Relaxed structures from a DFT study of these cases:
- C on O's site with added H near the interface of amorphous HfO2 on amorphous InGaZn4O7
- C on O's site near the interface of amorphous HfO2 on amorphous InGaZn4O7

They can include metastable forms and reference structures, such as a clean host or a free molecule. Learned potentials proposed many of the starting structures, and made any amorphous part.

A periodic cell (CGa11HHf40In11O156Zn44, charge +3), relaxed in r2SCAN:
264
Lattice="11 0 0 0 11 0 0 0 26.5684" pbc="T T T"
O 4.413 8.621 0.093
O 10.97 7.168 0.55
O 2.966 6.495 0.58
O 9.719 9.545 0.833
In 1.524 2.501 0.86
O 6.802 9.014 0.879
Zn 0.181 10.811 1.018
Zn 7.329 7.139 1.096
O 6.166 5.577 1.323
Zn 2.815 8.398 1.272
O 1.297 4.491 1.381
Zn 5.872 1.811 1.464
O 5.14 10.994 1.55
O 1.822 9.951 1.579
In 8.002 10.566 1.564
Zn 4.384 6.006 1.889
O 10.853 1.591 2
Zn 3.307 0.016 2.228
Zn 10.154 7.983 2.156
O 7.775 1.479 2.302
Zn 5.578 9.196 2.444
O 2.611 1.821 2.51
O 5.35 3.246 2.639
O 8.872 4.14 2.635
Zn 6.895 4.343 2.667
Ga 9.29 2.379 2.754
O 8.416 7.293 2.764
O 4.288 7.851 2.757
Zn 1.454 5.234 3.092
O 3.393 5.497 3.595
O 7.03 9.997 3.586
Zn 0.938 1.782 3.726
O 0.087 6.469 3.719
In 3.672 3.224 3.761
O 10.224 9.173 3.916
In 8.969 5.715 4.07
O 3.932 10.511 4.085
O 1.635 3.544 4.302
Zn 5.721 0.213 4.422
Ga 3.683 7.2 4.371
Zn 8.174 8.697 4.423
O 9.899 1.868 4.506
O 7.03 4.838 4.599
O 2.173 8.306 4.656
Zn 10.04 10.934 4.748
Ga 0.367 7.959 4.78
O 4.901 2.031 5.098
O 1.182 0.278 5.181
Ga 2.655 10.023 5.254
Zn 6.274 3.324 5.441
Zn 0.792 4.661 5.609
O 8.137 7.206 5.647
O 9.865 4.938 5.836
O 4.795 7.221 5.847
Zn 9.427 3.031 6.119
Zn 6.502 6.094 6.051
O 8.845 10.388 6.176
O 5.93 10.797 6.417
O 10.979 7.965 6.57
Ga 1.045 1.331 6.734
O 1.963 5.738 6.749
Zn 4.5 1.19 6.801
O 7.645 2.36 6.766
Zn 5.231 8.957 6.758
O 0.35 2.993 6.873
O 5.299 4.55 6.86
Ga 7.596 0.452 6.995
O 3.271 9.575 6.959
Zn 3.849 5.776 7.199
In 9.36 6.599 7.278
O 2.684 1.096 7.54
Zn 10.146 9.562 7.463
O 10.909 0.356 7.845
Zn 1.474 7.352 7.919
O 7.665 5.39 7.957
Zn 1.082 4.391 8.083
O 6.248 8.23 8.277
In 6.403 3.546 8.382
O 5.073 1.899 8.544
O 10.859 5.853 8.601
Ga 2.546 10.361 8.554
O 7.59 0.181 8.846
O 9.34 8.352 8.781
O 3.382 6.894 8.881
O 1.255 9.041 8.982
Zn 3.209 2.233 9.291
O 2.414 3.949 9.307
Zn 4.582 8.321 9.42
In 6.749 6.312 9.529
Ga 0.135 0.884 9.569
O 10.568 2.769 9.62
Zn 5.699 0.444 9.657
In 7.668 9.218 9.72
O 4.11 10.205 9.664
O 1.9 0.694 9.978
O 5.303 4.847 10.018
O 7.074 2.902 10.325
Ga 10.332 5.59 10.339
In 3.258 5.456 10.456
Zn 8.127 1.235 10.621
C 10.737 3.551 10.596
O 10.065 0.001 10.744
O 6.176 7.884 10.743
In 10.943 8.822 10.678
O 8.491 5.817 10.832
O 3.897 2.006 11.203
O 0.328 6.794 11.303
O 6.849 10.828 11.299
H 0.349 3.204 11.437
Zn 5.422 3.277 11.391
Zn 8.172 4.038 11.531
O 8.899 8.633 11.461
In 3.26 10.942 11.627
O 9.139 2.404 11.939
O 1.541 9.656 12.022
O 2.148 4.616 12.132
O 3.85 6.653 12.147
Zn 10.388 1.006 12.44
Zn 2.503 2.712 12.387
Ga 5.328 7.761 12.363
O 4.36 9.289 12.427
Zn 8.445 7.022 12.48
Zn 8.388 10.02 12.623
Zn 2.66 8.187 12.688
Zn 0.753 5.777 13.034
Zn 5.936 10.92 13.131
O 5.025 4.029 13.154
O 1.031 1.457 13.254
O 6.59 6.995 13.447
O 8.079 4.247 13.489
O 4.114 0.573 13.578
Zn 3.443 5.172 13.571
O 8.939 0.58 13.728
O 6.502 1.835 13.697
Ga 8.274 2.339 13.816
O 9.726 6.476 13.803
Zn 0.995 10.429 13.785
Zn 6.368 5.022 14.044
O 1.65 7.307 14.04
O 10.24 9.57 14.003
O 7.067 9.588 14.165
O 2.891 2.922 14.311
O 0.253 4.462 14.464
Zn 10.822 7.871 14.577
Hf 4.809 2.354 14.68
Hf 0.987 2.695 15.027
O 4.388 8.371 15.144
Zn 3.987 10.32 15.139
Hf 9.346 5.018 15.166
O 9.339 2.909 15.339
O 2.043 10.044 15.323
O 3.25 5.696 15.4
Hf 6.534 7.85 15.444
Hf 8.775 10.181 15.358
O 7.326 5.728 15.609
O 5.199 3.85 16.032
Hf 2.602 7.542 15.959
O 8.472 8.2 15.981
O 4.882 0.923 16.161
O 0.24 1.264 16.235
O 7.842 0.75 16.294
O 0.637 8.001 16.396
O 2.018 3.222 16.697
O 9.726 5.89 16.928
O 6.196 9.441 16.871
O 10.043 9.978 16.87
O 5.544 6.863 17.013
Hf 3.432 4.579 17.074
Hf 1.104 10.366 17.116
Hf 9.213 2.024 17.286
Hf 6.616 5.067 17.457
O 2.999 8.911 17.513
Hf 6.191 0.422 17.582
Hf 10.004 7.88 17.57
O 7.943 3.59 17.679
O 2.622 6.248 17.875
O 10.543 3.507 18.002
O 2.215 0.673 18.067
Hf 4.838 8.438 18.083
Hf 1.17 2.289 18.435
O 4.96 4.531 18.505
O 10.494 0.979 18.564
O 7.893 0.88 18.808
O 7.773 6.132 18.76
O 0.325 9.284 18.831
O 8.672 8.793 18.905
O 5.194 10.231 18.935
Hf 9.553 5.018 19.045
O 0.041 6.62 19.033
O 2.475 3.872 19.081
O 5.444 1.775 19.247
Hf 9.466 10.628 19.65
Hf 1.768 5.733 19.846
O 5.64 7.603 19.775
Hf 4.332 3.421 20.103
O 8.761 3.551 20.294
Hf 7.71 7.712 20.309
Hf 4.524 0.142 20.544
O 0.885 2.091 20.488
O 2.703 7.53 20.5
Hf 1.258 8.987 20.546
Hf 7.308 2.075 20.591
O 0.014 4.68 20.622
O 2.569 10.484 20.553
O 8.998 6.373 20.938
O 9.086 1.13 21.033
O 6.033 3.671 21.093
O 3.506 5.065 21.137
O 10.99 10.505 21.096
O 3.527 1.831 21.158
O 8.437 9.558 21.298
O 6.294 0.529 21.457
Hf 10.263 2.772 21.47
Hf 4.671 7.44 21.614
O 4.767 9.531 21.803
Hf 1.742 0.865 21.874
O 10.978 8.071 22.036
O 6.726 8.021 22.147
O 1.348 5.973 22.307
Hf 10.223 5.917 22.435
O 5.678 5.967 22.587
O 7.628 2.543 22.701
Hf 6.625 10.021 22.769
Hf 9.907 10.006 22.839
O 1.678 3.205 22.895
O 1.745 9.729 22.913
O 10.951 1.193 22.962
O 10.243 3.962 23.107
Hf 6.482 4.192 23.061
Hf 2.864 4.694 23.059
O 3.546 7.404 23.299
O 8.239 5.534 23.453
Hf 1.499 7.734 23.48
O 4.567 3.55 23.629
O 8.282 10.957 23.579
O 2.552 0.992 23.747
O 8.797 8.389 23.807
Hf 7.132 7.142 24.108
O 5.7 0.619 24.253
Hf 0.486 2.517 24.526
O 10.914 6.763 24.476
O 5.999 8.912 24.497
Hf 7.71 1.565 24.667
O 10.859 9.681 24.67
O 2.438 5.752 24.77
Hf 4.08 1.944 24.882
Zn 9.108 4.216 24.877
Hf 1.895 10.471 24.936
O 7.185 3.63 25.018
O 9.523 2.137 25.08
O 5.616 6.11 25.202
O 2.165 8.465 25.288
Hf 3.943 7.198 25.383
O 2.36 2.958 25.563
Hf 9.845 8.167 25.637
O 10.935 4.197 25.656
O 3.645 0.086 25.836
O 8.196 7.044 25.911
O 0.834 0.898 26.001
Hf 5.538 10.233 26.072
O 7.254 0.441 26.325
Zn 5.918 4.438 26.297
Hf 1.079 5.692 26.341
O 5.106 2.656 26.424

A periodic cell (CGa11HHf40In11O156Zn44, charge +3), relaxed in r2SCAN:
264
Lattice="11 0 0 0 11 0 0 0 26.5684" pbc="T T T"
O 4.466 8.623 0.025
O 3.002 6.478 0.59
O 10.988 7.156 0.585
In 1.495 2.604 0.811
O 6.815 9.012 0.896
O 9.73 9.534 0.914
Zn 0.116 10.875 1.007
Zn 7.336 7.144 1.101
O 1.906 10.047 1.145
Zn 2.872 8.418 1.244
O 6.173 5.583 1.295
O 1.336 4.554 1.441
O 5.189 0.012 1.492
Zn 5.872 1.839 1.454
In 7.998 10.573 1.589
Zn 4.403 5.995 1.924
O 10.834 1.637 1.992
Zn 3.32 0.097 2.056
Zn 10.15 7.97 2.198
O 7.764 1.509 2.287
O 2.597 1.877 2.446
Zn 5.56 9.227 2.444
O 5.316 3.305 2.575
O 8.866 4.178 2.643
Ga 9.273 2.417 2.745
Zn 6.891 4.367 2.659
O 4.237 7.892 2.712
O 8.397 7.309 2.795
Zn 1.451 5.278 3.169
O 3.405 5.54 3.629
O 7.019 10.02 3.589
Zn 0.942 1.856 3.673
In 3.669 3.251 3.737
O 0.073 6.541 3.712
O 10.213 9.224 3.936
O 3.91 10.611 3.95
In 8.973 5.742 4.095
Zn 5.702 0.235 4.414
O 1.652 3.57 4.371
Ga 3.661 7.267 4.378
Zn 8.159 8.721 4.437
O 9.897 1.929 4.5
O 7.015 4.896 4.577
O 2.149 8.4 4.579
Zn 10.039 10.996 4.722
Ga 0.359 8.011 4.808
O 1.203 0.363 5.104
O 4.937 2.11 5.075
Ga 2.675 10.107 5.159
Zn 6.282 3.41 5.484
Zn 0.856 4.715 5.738
O 8.118 7.24 5.688
O 4.89 7.454 5.706
O 9.891 4.995 5.857
Zn 6.393 6.229 5.915
Zn 9.447 3.087 6.092
O 8.85 10.479 6.163
O 5.922 10.858 6.41
Ga 1.107 1.442 6.625
O 10.949 8.037 6.587
O 2.024 5.925 6.651
Zn 4.565 1.291 6.791
O 7.681 2.433 6.779
O 0.348 3.066 6.925
O 5.413 4.691 6.907
Zn 5.178 9.009 6.864
O 3.254 9.697 6.873
Ga 7.587 0.511 6.988
In 9.363 6.647 7.301
Zn 3.72 5.439 7.383
Zn 10.154 9.689 7.423
O 2.74 1.247 7.462
O 0 0.497 7.781
Zn 1.542 7.41 7.899
O 7.803 5.421 8.179
Zn 0.926 4.329 8.33
In 6.586 3.635 8.41
O 6.147 8.289 8.438
Ga 2.525 10.487 8.449
O 5.173 2.064 8.518
O 10.899 5.961 8.644
O 7.533 0.22 8.816
O 9.283 8.518 8.773
O 2.776 4.163 8.874
O 1.285 9.139 8.89
O 3.393 6.948 8.955
Zn 3.272 2.327 9.22
Ga 0.211 1.279 9.437
Zn 5.654 0.54 9.585
In 6.711 6.434 9.592
O 4.08 10.36 9.555
Zn 4.436 8.417 9.749
In 7.507 9.292 9.771
O 1.932 0.816 9.886
O 0.172 3.153 9.865
O 5.444 4.798 10.052
O 10.01 0.273 10.389
In 3.392 5.437 10.386
Ga 10.371 5.825 10.412
In 10.745 9.066 10.37
O 7.337 2.909 10.452
Zn 8.142 1.136 10.645
O 8.521 5.958 10.91
C 0.053 3.977 11.021
O 6.032 7.834 10.972
O 3.885 2.157 11.144
O 0.364 7.182 11.204
O 6.633 10.861 11.203
Zn 5.505 3.254 11.369
O 8.83 8.825 11.43
In 3.165 10.893 11.525
Zn 8.244 4.16 11.554
O 1.325 4.329 11.641
O 3.696 8.795 11.745
H 10.5 3.404 11.788
O 1.163 10.01 11.982
Zn 1.948 8.073 12.066
Zn 10.683 0.7 12.154
Zn 2.403 2.713 12.233
O 3.736 6.137 12.299
Zn 8.293 7.217 12.469
O 8.841 1.128 12.623
Ga 4.956 7.621 12.584
Zn 8.519 10.143 12.728
Zn 6.134 0.044 13.088
O 1.008 1.626 13.073
O 5.254 3.856 13.221
Zn 0.547 5.631 13.161
O 4.216 0.399 13.361
O 6.552 6.927 13.412
O 8.349 4.025 13.451
O 1.488 7.233 13.728
Zn 3.648 4.91 13.81
O 9.641 6.569 13.783
Zn 6.607 4.976 13.924
O 10.126 9.867 13.976
Zn 1.027 10.655 13.972
O 6.618 1.718 14.078
Ga 8.385 2.249 14.092
O 2.886 3.034 14.148
O 7.208 9.674 14.154
Zn 10.75 8.051 14.393
O 0.033 4.338 14.549
O 4.545 8.186 14.495
Hf 4.794 2.255 14.722
Hf 0.967 2.572 15.001
O 2.261 9.642 14.999
Zn 4.149 10.174 14.952
O 9.757 1.839 15.295
Hf 9.314 5.167 15.318
O 3.081 5.665 15.477
Hf 2.588 7.619 15.457
Hf 6.51 7.75 15.464
O 7.304 5.817 15.565
Hf 8.802 10.11 15.56
O 1.113 0.747 15.706
O 5.03 3.739 16.034
O 4.754 0.726 16.095
O 8.174 3.662 16.145
O 8.455 8.223 16.07
O 0.693 7.699 16.153
O 7.682 0.521 16.435
O 1.862 3.227 16.718
O 10.381 9.816 16.703
O 5.882 9.178 16.831
O 5.431 6.634 16.918
Hf 1.437 10.236 17.034
O 9.795 5.918 17.074
Hf 3.362 4.593 17.206
O 3 8.761 17.181
Hf 8.855 2.06 17.305
Hf 6.668 4.702 17.38
Hf 10.278 7.85 17.6
Hf 5.951 0.122 17.655
O 10.303 3.452 18.083
O 2.117 0.665 18.186
Hf 4.572 7.943 18.175
O 10.333 0.928 18.257
O 3.038 6.269 18.319
O 7.364 2.957 18.355
Hf 1 2.257 18.509
O 4.954 4.306 18.48
O 7.722 5.824 18.706
O 0.563 9.213 18.724
O 7.653 0.408 18.898
O 8.839 8.666 18.873
O 4.885 9.906 18.938
O 2.385 3.832 19.115
O 0.214 6.629 19.136
O 5.203 1.521 19.172
Hf 9.602 5.073 19.191
Hf 9.433 10.597 19.608
O 5.694 7.428 19.811
Hf 4.272 3.26 20.092
Hf 1.858 5.668 20.093
Hf 7.733 7.699 20.278
Hf 7.298 2.046 20.35
O 8.716 3.671 20.438
Hf 4.476 0.02 20.544
O 0.725 2.022 20.498
Hf 1.238 8.902 20.548
O 0.012 4.663 20.746
O 2.788 7.548 20.65
O 2.522 10.394 20.674
O 9.079 1.172 20.808
O 9.038 6.405 20.914
O 5.967 3.474 21.086
O 10.945 10.409 21.066
O 3.462 1.721 21.191
O 3.547 4.915 21.199
O 8.419 9.54 21.238
O 6.275 0.54 21.391
Hf 10.121 2.769 21.581
Hf 4.766 7.41 21.678
O 4.828 9.472 21.842
Hf 1.684 0.834 21.916
O 0.031 7.96 22.047
O 6.805 7.988 22.138
O 1.449 5.903 22.321
Hf 10.239 5.919 22.49
O 7.868 2.545 22.647
O 5.779 5.906 22.606
Hf 6.714 10.041 22.68
O 1.706 3.096 22.84
Hf 10.029 9.898 22.91
O 10.88 1.163 22.958
Hf 6.579 4.1 22.982
O 1.565 9.706 23.033
Hf 2.907 4.551 23.131
O 10.342 3.969 23.224
O 8.32 5.51 23.432
O 3.651 7.427 23.366
Hf 1.605 7.671 23.488
O 8.38 10.913 23.525
O 4.65 3.485 23.597
O 2.446 0.936 23.834
O 8.941 8.285 23.773
Hf 7.192 7.112 24.097
O 5.79 0.625 24.205
Hf 0.536 2.47 24.516
O 10.997 6.733 24.507
O 6.181 8.935 24.46
Hf 7.797 1.517 24.628
O 2.484 5.718 24.764
O 10.8 9.763 24.842
Hf 4.125 1.89 24.854
Zn 9.172 4.162 24.925
O 7.226 3.592 24.963
O 9.576 2.12 25.124
Hf 1.897 10.423 25.124
O 5.683 6.113 25.21
O 2.149 8.38 25.319
Hf 3.992 7.138 25.416
O 2.436 2.991 25.492
Hf 9.894 8.142 25.682
O 3.746 0.06 25.784
O 0.026 4.133 25.751
O 8.228 7.05 25.921
Hf 5.638 10.208 26.018
O 0.862 0.97 26.053
O 7.353 0.397 26.284
Zn 5.96 4.415 26.259
O 5.14 2.636 26.381
Hf 1.125 5.711 26.355

A periodic cell (CGa11HHf40In11O156Zn44, charge +4, net moment 1 μB), relaxed in r2SCAN:
264
Lattice="11 0 0 0 11 0 0 0 26.5684" pbc="T T T"
O 4.449 8.629 0.009
O 2.984 6.487 0.586
O 10.977 7.148 0.573
In 1.456 2.574 0.842
O 6.794 9.014 0.889
O 9.712 9.521 0.9
Zn 0.095 10.86 1.004
Zn 7.335 7.155 1.103
O 1.892 10.057 1.135
Zn 2.848 8.426 1.219
O 6.171 5.598 1.311
Zn 5.906 1.822 1.436
O 1.319 4.542 1.424
O 5.169 0.023 1.49
In 7.997 10.556 1.594
Zn 4.394 6.018 1.904
O 10.822 1.611 2.009
Zn 3.305 0.086 2.075
Zn 10.14 7.961 2.177
O 7.758 1.492 2.303
Zn 5.553 9.232 2.437
O 2.583 1.858 2.469
O 5.302 3.298 2.513
O 8.849 4.163 2.65
Zn 6.876 4.358 2.663
O 4.216 7.914 2.686
Ga 9.268 2.404 2.76
O 8.394 7.311 2.796
Zn 1.467 5.293 3.129
O 3.417 5.549 3.614
O 7.012 10.011 3.581
Zn 0.943 1.847 3.709
In 3.674 3.255 3.713
O 0.079 6.532 3.705
O 10.221 9.227 3.903
O 3.905 10.613 3.978
In 8.966 5.737 4.086
O 1.659 3.587 4.326
Zn 5.707 0.256 4.383
Ga 3.68 7.278 4.35
Zn 8.168 8.733 4.447
O 9.916 1.924 4.506
O 6.995 4.904 4.569
O 2.161 8.384 4.619
Zn 10.075 10.989 4.719
Ga 0.357 8.02 4.77
O 4.952 2.141 5.056
O 1.207 0.342 5.158
Ga 2.69 10.095 5.203
Zn 6.313 3.415 5.511
Zn 0.849 4.717 5.66
O 8.129 7.233 5.687
O 4.92 7.477 5.661
O 9.899 4.992 5.842
Zn 6.39 6.24 5.904
Zn 9.488 3.081 6.107
O 8.864 10.447 6.131
O 5.945 10.882 6.376
O 10.975 8.031 6.561
Ga 1.11 1.407 6.699
O 2.029 5.832 6.729
Zn 4.59 1.316 6.77
O 7.706 2.442 6.758
Zn 5.279 9.029 6.785
O 0.402 3.065 6.899
O 3.284 9.612 6.907
Ga 7.622 0.517 6.955
O 5.452 4.714 6.953
In 9.379 6.646 7.289
Zn 10.146 9.671 7.427
O 2.777 1.188 7.475
Zn 3.752 5.398 7.515
Zn 1.662 7.517 7.714
O 10.97 0.477 7.837
Zn 1.05 4.427 8.19
O 7.889 5.391 8.265
O 6.268 8.277 8.346
In 6.617 3.637 8.43
O 5.211 2.042 8.499
Ga 2.608 10.458 8.489
O 10.87 5.901 8.624
O 7.611 0.23 8.767
O 9.358 8.499 8.813
O 1.324 9.126 8.85
O 2.777 4.158 8.972
O 3.373 6.922 9.007
Zn 3.315 2.331 9.227
Zn 4.603 8.338 9.5
Zn 5.715 0.518 9.571
Ga 0.233 1.089 9.55
In 6.79 6.436 9.643
O 4.136 10.246 9.62
O 10.976 3.067 9.747
In 7.623 9.322 9.813
O 1.99 0.804 9.899
O 5.456 4.854 10.122
H 1.153 6.964 10.218
Ga 10.262 5.693 10.329
O 7.353 2.965 10.418
In 10.877 9.11 10.4
In 3.431 5.44 10.546
O 10.036 0.197 10.557
Zn 8.19 1.21 10.607
C 10.595 3.702 10.79
O 6.099 7.962 10.88
O 8.546 5.997 11.004
O 0.534 7.047 10.968
O 3.992 2.108 11.095
O 6.791 10.915 11.13
Zn 5.545 3.24 11.409
O 9.006 8.883 11.51
Zn 8.188 4.177 11.627
In 3.332 10.984 11.558
O 1.55 9.734 11.861
O 2.115 4.605 12.071
O 3.78 6.817 12.172
Zn 2.268 8.05 12.307
Zn 10.41 2.533 12.396
Zn 2.595 2.648 12.396
Zn 9.288 10.57 12.441
O 8.84 1.448 12.626
Zn 8.418 7.359 12.582
Ga 5.24 7.914 12.641
O 4.683 9.678 12.595
O 0.969 1.668 13.02
Zn 6.345 10.792 13.029
O 5.088 3.996 13.169
Zn 0.702 5.459 13.264
O 6.663 6.992 13.415
O 3.665 0.863 13.489
O 8.155 4.049 13.496
Zn 3.46 5.06 13.638
Zn 1.078 10.767 13.744
O 9.757 6.512 13.771
O 1.482 7.144 13.78
O 6.443 1.625 13.898
Zn 6.444 5.061 13.947
O 10.271 9.868 13.937
O 7.266 9.566 14.248
Ga 8.144 2.278 14.264
O 10.833 4.055 14.347
O 2.841 3.155 14.352
Zn 10.808 8.047 14.431
Zn 4.078 10.205 14.625
Hf 4.696 2.199 14.728
O 4.599 8.139 14.707
O 2.214 9.596 14.86
Hf 1.066 2.558 15.049
O 9.506 1.467 15.308
Hf 9.243 5.14 15.256
O 3.074 5.677 15.438
Hf 8.838 10.233 15.438
Hf 2.66 7.653 15.499
Hf 6.578 7.801 15.541
O 1.105 0.727 15.643
O 7.295 5.803 15.578
O 8.145 3.518 16.024
O 4.712 0.641 16.055
O 5.05 3.735 16.058
O 8.557 8.23 16.061
O 0.727 7.803 16.209
O 7.536 0.451 16.429
O 10.326 9.865 16.705
O 1.793 3.269 16.792
O 9.809 5.871 16.985
O 5.437 6.586 16.981
O 5.965 9.098 17.001
Hf 1.385 10.201 16.954
Hf 3.362 4.597 17.153
O 3.004 8.801 17.189
Hf 8.769 1.946 17.326
Hf 6.61 4.692 17.364
Hf 10.192 7.865 17.52
Hf 5.884 0.072 17.624
O 2.019 0.646 18.148
O 10.24 3.413 18.053
Hf 4.559 7.933 18.192
O 10.281 0.929 18.303
O 7.338 2.992 18.338
O 2.989 6.255 18.269
Hf 0.95 2.245 18.529
O 4.925 4.32 18.493
O 7.747 5.853 18.695
O 0.486 9.218 18.707
O 7.657 0.458 18.857
O 8.81 8.659 18.887
O 4.825 9.893 18.976
O 0.169 6.59 19.108
O 5.184 1.52 19.188
O 2.366 3.813 19.151
Hf 9.598 5.04 19.152
Hf 9.414 10.571 19.605
O 5.677 7.385 19.816
Hf 1.837 5.671 20.033
Hf 4.235 3.256 20.077
Hf 7.719 7.632 20.237
Hf 7.268 2.038 20.308
O 8.68 3.648 20.434
O 0.695 2.017 20.531
Hf 1.215 8.898 20.489
Hf 4.459 0.018 20.559
O 2.777 7.557 20.594
O 10.987 4.642 20.738
O 2.499 10.387 20.67
O 9.025 1.139 20.84
O 9.009 6.362 20.946
O 5.943 3.452 21.096
O 10.936 10.411 21.067
O 3.431 1.717 21.203
O 3.567 4.972 21.168
O 8.409 9.52 21.253
O 6.276 0.523 21.39
Hf 10.069 2.742 21.58
Hf 4.746 7.395 21.656
Hf 1.659 0.813 21.905
O 4.818 9.453 21.854
O 0.018 7.975 22.029
O 6.793 7.95 22.113
O 1.43 5.925 22.295
Hf 10.263 5.894 22.455
O 5.771 5.898 22.631
Hf 6.733 9.993 22.627
O 7.876 2.55 22.703
O 1.759 3.154 22.908
Hf 10.019 9.873 22.891
O 10.875 1.173 22.985
Hf 6.54 4.079 22.955
Hf 2.941 4.63 23.094
O 1.551 9.73 23.051
O 10.354 3.953 23.21
O 3.614 7.372 23.342
O 8.302 5.439 23.501
Hf 1.577 7.692 23.472
O 8.367 10.88 23.545
O 4.641 3.493 23.608
O 2.434 0.952 23.834
O 8.926 8.249 23.753
Hf 7.174 7.103 24.083
O 5.77 0.659 24.227
O 6.176 8.934 24.443
Hf 0.563 2.493 24.51
O 10.997 6.727 24.496
Hf 7.767 1.469 24.617
Hf 4.083 1.883 24.814
O 2.482 5.696 24.777
O 10.781 9.737 24.831
Zn 9.146 4.135 24.866
O 7.174 3.55 25.006
O 9.536 2.185 25.13
Hf 1.869 10.429 25.122
O 5.664 6.121 25.223
O 2.147 8.387 25.304
Hf 3.965 7.142 25.404
O 2.453 2.942 25.581
O 0.016 4.131 25.73
Hf 9.877 8.12 25.665
O 3.731 0.074 25.782
O 8.201 7.048 25.916
O 0.804 0.963 26.033
Hf 5.62 10.203 26.005
O 7.336 0.395 26.301
Zn 5.96 4.472 26.271
Hf 1.111 5.7 26.343
O 5.216 2.673 26.356
